Calculations on silver at an interstitial site in triclinic Ga3InO6 (P-1) with a hydrogen-like model (on r2SCAN's band mass) (remark: a hydrogen-like estimate) yield a donor level below the CBM of 0.03 eV.
Calculations on lithium at an interstitial site in rhombohedral Al3GaO6 (R-3) with r2SCAN, against HSE06's band edges yield a donor level below the CBM of 0.71 eV and a depth ΔE of the deepest defect level from the closer of Ec and Ev of 0.71 eV.
With r2SCAN+rVV10, against HSE06's band edges, we obtain for antimony at the sulfur position in cubic Cd3MgS4 (P-43m) a donor level below the CBM of 1.74 eV, an EA − EV of 1.58 eV and a depth ΔE of the deepest defect level from the closer of Ec and Ev of 1.12 eV.
With r2SCAN+rVV10, against HSE06's band edges, we obtain for lithium at the cadmium position in monoclinic Cd2HgS3 (Cc) a donor level below the CBM of 1.19 eV, an EA − EV of 0.33 eV and a depth ΔE of the deepest defect level from the closer of Ec and Ev of 0.33 eV.
With r2SCAN, against HSE06's band edges, we obtain for silver at the lanthanum position in cubic Ga5La3O12 (Ia-3d) a donor level below the CBM of 4.00 eV, an EA − EV of 1.45 eV and a depth ΔE of the deepest defect level from the closer of Ec and Ev of 2.34 eV.
Calculations on nickel at an interstitial site in monoclinic Ag2HgSSe3Si (Cm) with r2SCAN+rVV10, against HSE06's band edges yield a donor level below the CBM of 0.91 eV and a depth ΔE of the deepest defect level from the closer of Ec and Ev of 0.31 eV.
With r2SCAN, against HSE06's band edges, we obtain for iridium at the titanium position in LiNbO3-type O3TiZn (R3c) a donor level below the CBM of 2.59 eV, an EA − EV of 2.47 eV and a depth ΔE of the deepest defect level from the closer of Ec and Ev of 2.10 eV.
With r2SCAN+rVV10, against HSE06's band edges, we obtain for interstitial Cl in In3GaSb4 (P-43m) a donor level below the CBM of 0.12 eV, an EA − EV of 0.28 eV and a depth ΔE of the deepest defect level from the closer of Ec and Ev of 0.12 eV.